{"formula": "Cd5S3Se2", "sg": "Cm", "case": "neutral S interstitial, 30-atom cell, from the pure elements", "xc": "PET-OMat-S (machine-learned potential)", "defect formation energy [eV]": 1.36}